Simulation summary

- Bi4SbO4Br (space group C2/m): DFT-PBE energy of formation -0.84 eV/atom
- TiHf2Se6 (space group P-3m1, no. 164): DFT (LDA) (remark: doubtful: it includes the strain energy of another functional's geometry) energy of formation -1.24 eV/atom